Calculated properties

With r2SCAN, we obtain for an ordered alloy formed by replacing 1 out of every 16 W atoms with Mn in W (Im-3m) (uncharged W15Mn ordered cell, symmetry Pm-3m, pulled along [100] under uniaxial stress) a transverse strain (along [010], at 1% tensile strain) of -0.3 %, a transverse strain (along [010], at 2.5% tensile strain) of -0.7 %, a transverse strain (along [010], at 5% tensile strain) of -1.4 %, a transverse strain (along [010], at 7.5% tensile strain) of -2.1 %, a transverse strain (along [010], at 10% tensile strain) of -2.8 % and a transverse strain (along [010], at 12.5% tensile strain) of -3.6 %. Calculations on V (Im-3m) (in tension along [111], other stresses relaxed) with r2SCAN yield a transverse strain (perpendicular to the load and to [1-10], at 22.5% tensile strain) of -6.9 % and a transverse strain (perpendicular to the load and to [1-10], at 25% tensile strain) of -7.3 %. With r2SCAN, we obtain for gallium antimonide (GaSb) (F-43m) (constant hydrostatic P = −2 GPa, tension ∥ [111], other σij relaxed, σ and ε referenced to the state under P alone) a transverse strain (perpendicular to the load and to [1-10], at 13.8% tensile strain) of -0.9 %, a transverse strain (perpendicular to the load and to [1-10], at 15% tensile strain) of -0.9 %, a transverse strain (perpendicular to the load and to [1-10], at 15.6% tensile strain) of -0.9 %, a transverse strain (perpendicular to the load and to [1-10], at 16.2% tensile strain) of -0.9 % and a transverse strain (perpendicular to the load and to [1-10], at 17.5% tensile strain) of -0.8 %. Calculations on tin oxide (SnO) (P4/nmm) (litharge structure, in tension along [001], other stresses relaxed) with r2SCAN+rVV10 yield a transverse strain (along [100], at 1% tensile strain) of -0.1 %, a transverse strain (along [100], at 2.5% tensile strain) of -0.2 %, a transverse strain (along [100], at 5% tensile strain) of -0.3 %, a transverse strain (along [100], at 5.6% tensile strain) of -0.3 %, a transverse strain (along [100], at 6.2% tensile strain) of -0.4 % and a transverse strain (along [100], at 7.5% tensile strain) of -0.4 %. Calculations on an ordered alloy formed by replacing 1 out of every 16 Ru atoms with Ga in Ru (P6_3/mmc) (electrically neutral P-6m2 cell of Ru15Ga, tensile test along [0001], fully relaxed apart from the imposed strain) with r2SCAN (remark: run without spin, though a magnetic state lies lower at the highest stress) yield a transverse strain (perpendicular to the load and to [2-1-10], at 1% tensile strain) of -0.3 %, a transverse strain (perpendicular to the load and to [2-1-10], at 2.5% tensile strain) of -0.6 %, a transverse strain (perpendicular to the load and to [2-1-10], at 5% tensile strain) of -1.1 %, a transverse strain (perpendicular to the load and to [2-1-10], at 7.5% tensile strain) of -1.6 %, a transverse strain (perpendicular to the load and to [2-1-10], at 10% tensile strain) of -2.0 % and a transverse strain (perpendicular to the load and to [2-1-10], at 12.5% tensile strain) of -2.5 %. Calculations on nickel silicide (NiSi2) (Fm-3m) (C1 (fluorite) structure, fully relaxed tensile deformation in the [111] direction) with r2SCAN (remark: past the first instability in r2SCAN) yield a transverse strain (along [1-10], at 27.5% tensile strain) of -5.7 %, a transverse strain (along [1-10], at 30% tensile strain) of -6.3 % and a transverse strain (along [1-10], at 32.5% tensile strain) of -7.2 %. With r2SCAN, we obtain for platinum silicide (PtSi) (Pnma) (MnP-type, b < a < c, uniaxial tension along [010], all other stress components relaxed) (remark: in r2SCAN the structure is unstable, or nearly so, even before it's strained) a transverse strain (perpendicular to the load and to [100], at 15% tensile strain) of -7.2 %, a transverse strain (perpendicular to the load and to [100], at 16.2% tensile strain) of -8.2 % and a transverse strain (perpendicular to the load and to [100], at 17.5% tensile strain) of -9.7 %. Calculations on gallium nitride (GaN) (F-43m) (under uniaxial tension along [111], all other stress components relaxed) with r2SCAN yield a transverse strain (along [1-10], at 13.6% tensile strain) of -1.2 %, a transverse strain (along [1-10], at 15% tensile strain) of -1.2 % and a transverse strain (along [1-10], at 17.5% tensile strain) of -0.9 %. Calculations on an ordered alloy formed by replacing 1 out of every 16 Mo atoms with Ga in Mo (Im-3m) (uncharged Mo15Ga ordered cell, symmetry Pm-3m, pulled along [100] under uniaxial stress) with r2SCAN yield a transverse strain (perpendicular to the load and to [010], at 1% tensile strain) of -0.3 %, a transverse strain (perpendicular to the load and to [010], at 2.5% tensile strain) of -0.7 %, a transverse strain (perpendicular to the load and to [010], at 5% tensile strain) of -1.3 %, a transverse strain (perpendicular to the load and to [010], at 7.5% tensile strain) of -2.0 %, a transverse strain (perpendicular to the load and to [010], at 10% tensile strain) of -2.8 % and a transverse strain (perpendicular to the load and to [010], at 12.5% tensile strain) of -3.6 %. Calculations on an ordered alloy formed by replacing 1 out of every 8 P atoms with Sb in indium phosphide (InP) (F-43m) (electrically neutral F-43m cell of In8P7Sb, tensile test along [111], fully relaxed apart from the imposed strain) with r2SCAN yield a transverse strain (along [1-10], at 1% tensile strain) of -0.2 %, a transverse strain (along [1-10], at 2.5% tensile strain) of -0.5 %, a transverse strain (along [1-10], at 5% tensile strain) of -1.0 %, a transverse strain (along [1-10], at 7.5% tensile strain) of -1.4 %, a transverse strain (along [1-10], at 10% tensile strain) of -1.7 % and a transverse strain (along [1-10], at 12.5% tensile strain) of -1.9 %. With r2SCAN, we obtain for intermetallic Pd2Al3 (P-3m1) (D5₁₃, tension along [10-10] with the transverse and shear stresses relaxed to zero) a transverse strain (along [-12-10], at 1% tensile strain) of -0.3 %, a transverse strain (along [-12-10], at 2.5% tensile strain) of -0.9 %, a transverse strain (along [-12-10], at 5% tensile strain) of -1.9 %, a transverse strain (along [-12-10], at 7.5% tensile strain) of -2.9 %, a transverse strain (along [-12-10], at 10% tensile strain) of -4.0 % and a transverse strain (along [-12-10], at 12.5% tensile strain) of -5.1 %. With r2SCAN, we obtain for gallium oxide (Ga2O3) (C2/m) (β-Ga2O3 structure, b < c < a, β = 104°, uniaxial compression along [001], all other stress components relaxed) (remark: past the first instability in r2SCAN) a transverse strain (perpendicular to the load and to [010], at 24% compressive strain) of 14.3 %, a transverse strain (perpendicular to the load and to [010], at 24.2% compressive strain) of 14.5 %, a transverse strain (perpendicular to the load and to [010], at 24.5% compressive strain) of 15.3 %, a transverse strain (perpendicular to the load and to [010], at 25% compressive strain) of 16.7 %, a transverse strain (perpendicular to the load and to [010], at 25.5% compressive strain) of 19.2 % and a transverse strain (perpendicular to the load and to [010], at 26% compressive strain) of 23.3 %. With r2SCAN, we obtain for intermetallic NiAl (Pm-3m) (constant hydrostatic P = −2 GPa, tension ∥ [100], other σij relaxed, σ and ε referenced to the state under P alone) a transverse strain (perpendicular to the load and to [010], at 30% tensile strain) of -9.5 %, a transverse strain (perpendicular to the load and to [010], at 32.5% tensile strain) of -9.8 %, a transverse strain (perpendicular to the load and to [010], at 35% tensile strain) of -10.1 % and a transverse strain (perpendicular to the load and to [010], at 37.5% tensile strain) of -10.3 %. With r2SCAN, we obtain for an ordered alloy formed by replacing 1 out of every 8 N atoms with C in titanium nitride (TiN) (Fm-3m) (neutral Ti8N7C cell of symmetry Fm-3m, in tension along [100], other stresses relaxed) a transverse strain (perpendicular to the load and to [010], at 1% tensile strain) of -0.2 %, a transverse strain (perpendicular to the load and to [010], at 2.5% tensile strain) of -0.4 %, a transverse strain (perpendicular to the load and to [010], at 5% tensile strain) of -0.8 %, a transverse strain (perpendicular to the load and to [010], at 7.5% tensile strain) of -1.2 %, a transverse strain (perpendicular to the load and to [010], at 10% tensile strain) of -1.5 % and a transverse strain (perpendicular to the load and to [010], at 12.5% tensile strain) of -1.9 %. With r2SCAN, we obtain for tungsten carbide (WC) (P-6m2) (WC-type, uniaxial tension along [2-1-13], other stress components relaxed) a transverse strain (perpendicular to the load and to [01-10], at 1% tensile strain) of -0.2 %, a transverse strain (perpendicular to the load and to [01-10], at 2.5% tensile strain) of -0.4 %, a transverse strain (perpendicular to the load and to [01-10], at 5% tensile strain) of -0.8 %, a transverse strain (perpendicular to the load and to [01-10], at 7.5% tensile strain) of -1.2 %, a transverse strain (perpendicular to the load and to [01-10], at 10% tensile strain) of -1.5 % and a transverse strain (perpendicular to the load and to [01-10], at 12.5% tensile strain) of -2.0 %. With r2SCAN, we obtain for intermetallic Al3Sc (Pm-3m) (L1_2 structure, at 4 GPa hydrostatic pressure, uniaxial tension along [100], other stresses relaxed, stress and strain measured from the pressurized state) (remark: past the first instability in r2SCAN) a transverse strain (along [010], at 15% tensile strain) of -2.3 %, a transverse strain (along [010], at 17.5% tensile strain) of -2.6 %, a transverse strain (along [010], at 20% tensile strain) of -2.9 %, a transverse strain (along [010], at 22.5% tensile strain) of -3.0 %, a transverse strain (along [010], at 25% tensile strain) of -3.3 % and a transverse strain (along [010], at 27.5% tensile strain) of -3.5 %. Calculations on SiC (F-43m) (under uniaxial tension along [221], all other stress components relaxed) with r2SCAN yield a transverse strain (along [1-10], at 15% tensile strain) of 0.4 %, a transverse strain (along [1-10], at 17.5% tensile strain) of 0.5 %, a transverse strain (along [1-10], at 18.1% tensile strain) of 0.5 %, a transverse strain (along [1-10], at 18.8% tensile strain) of 0.5 % and a transverse strain (along [1-10], at 20% tensile strain) of 0.5 %. With PBEsol, we obtain for intermetallic CoFe (Pm-3m) (under uniaxial tension along [111], all other stress components relaxed) a transverse strain (perpendicular to the load and to [1-10], at 15% tensile strain) of -3.2 % and a transverse strain (perpendicular to the load and to [1-10], at 17.5% tensile strain) of -3.7 %. Calculations on ZrO2 (P21/c) (baddeleyite structure, axes a < b < c, β = 99°, in tension along [010], other stresses relaxed) with r2SCAN yield a transverse strain (along [100], at 11.2% tensile strain) of -4.4 %, a transverse strain (along [100], at 11.6% tensile strain) of -4.4 % and a transverse strain (along [100], at 11.9% tensile strain) of -4.2 %. With r2SCAN, we obtain for cadmium telluride (CdTe) (F-43m) (under uniaxial tension along [221], all other stress components relaxed) a transverse strain (perpendicular to the load and to [1-10], at 15% tensile strain) of -10.0 %, a transverse strain (perpendicular to the load and to [1-10], at 17.5% tensile strain) of -12.3 %, a transverse strain (perpendicular to the load and to [1-10], at 20% tensile strain) of -15.4 %, a transverse strain (perpendicular to the load and to [1-10], at 22.5% tensile strain) of -18.7 % and a transverse strain (perpendicular to the load and to [1-10], at 25% tensile strain) of -22.2 %. With r2SCAN, we obtain for an ordered alloy formed by replacing 1 out of every 16 Ge atoms with Zn in Ge (Fd-3m) (electrically neutral F-43m cell of Ge15Zn, tensile test along [111], fully relaxed apart from the imposed strain) a transverse strain (perpendicular to the load and to [1-10], at 1% tensile strain) of -0.2 %, a transverse strain (perpendicular to the load and to [1-10], at 2.5% tensile strain) of -0.6 %, a transverse strain (perpendicular to the load and to [1-10], at 5% tensile strain) of -1.1 %, a transverse strain (perpendicular to the load and to [1-10], at 7.5% tensile strain) of -1.5 %, a transverse strain (perpendicular to the load and to [1-10], at 10% tensile strain) of -1.8 % and a transverse strain (perpendicular to the load and to [1-10], at 12.5% tensile strain) of -2.1 %. With r2SCAN, we obtain for intermetallic TaAl3 (I4/mmm) (D022 lattice held at a constant hydrostatic pressure of 4 GPa and strained in tension along [001], other stresses relaxed, stress and strain counted from the state at pressure) (remark: past the first instability in r2SCAN) a transverse strain (along [100], at 32.5% tensile strain) of -2.4 %. Calculations on titanium silicide (Ti5Si3) (P6_3/mcm) (Mn5Si3-type, uniaxial tension along [2-1-10], other stress components relaxed) with r2SCAN (remark: run without spin, though a magnetic state lies lower at the highest stress) yield a transverse strain (along [0001], at 1% tensile strain) of -0.1 %, a transverse strain (along [0001], at 2.5% tensile strain) of -0.3 %, a transverse strain (along [0001], at 5% tensile strain) of -0.5 %, a transverse strain (along [0001], at 7.5% tensile strain) of -0.7 %, a transverse strain (along [0001], at 10% tensile strain) of -0.9 % and a transverse strain (along [0001], at 12.5% tensile strain) of -1.1 %. With r2SCAN, we obtain for BeSe (F-43m) (in tension along [110], other stresses relaxed) a transverse strain (perpendicular to the load and to [001], at 30% tensile strain) of -0.3 %.